First-principles data

At the rev-vdW-DF2//r2SCAN+rVV10 level, the clean Cu(110) surface after uptake of 8.4 O atoms/nm² (in-plane supercell area: 0.72 nm2) (remark: a rebuilt layer, which a real surface needn't reach; r2SCAN+rVV10 missed its lab check on level shifts) shows a surface work function of 5.01 eV and a work function change relative to the unmodified surface of 0.29 eV.